Compound; Space group; System; Theory; Remark; Isotropic part of the ²⁹Si hyperfine tensor [MHz]; Silicon-29 dipolar hyperfine coupling constant (A∥ − A_iso)/2 [MHz]
diamond cubic Si; Fd-3m; Ge on Si's site next to interstitial C, charge +1, spin 1/2, about Cs symmetry, nucleus: Si with 4 Si at 2.34 to 2.36 Å, 3.31 Å from the atom with the most spin, mean of 2 alike; DD-PBE0 on HSE06 geometries; "sensitive to the k-mesh; rough, as it's sensitive to the k-mesh; the isotropic part lacks core polarization"; -22.7; -5.20
4H-SiC; -; complex of interstitial oxygen and substitutional fluorine on the carbon site, 4H polytype, charge 0, spin 1/2, on the quasi-cubic site of C, about Cs symmetry, nucleus: Si with 4 C at 1.88 to 1.92 Å, 2.85 Å from the atom with the most spin, mean of 2 alike; r2SCAN on HSE06 geometries; "probably depends on the cell's size; the isotropic part lacks core polarization"; -32.2; -2.75
beta-Si3N4; -; substitutional arsenic on the nitrogen site, charge -3, spin 1/2, on the N site with 3 Si at a mean 1.74 Å, about C1 symmetry, nucleus: Si with 3 N at 1.78 to 1.84 Å and 1 As at 2.33 Å, 2.33 Å from the atom with the most spin; DD-PBE0 on HSE06 geometries; "this charge is never the stable one; the isotropic part lacks core polarization"; -239; -17.9
sinoite (Si2N2O); -; complex of a vacancy on the oxygen sublattice and a vacancy on the oxygen sublattice, charge +1, spin 1/2, about Cs symmetry, nucleus: Si with 1 O at 1.63 Å and 3 N at 1.71 to 1.76 Å, 2.94 Å from the atom with the most spin, mean of 2 alike; r2SCAN on HSE06 geometries; "this charge is never the stable one; the isotropic part lacks core polarization"; -4.89; -0.63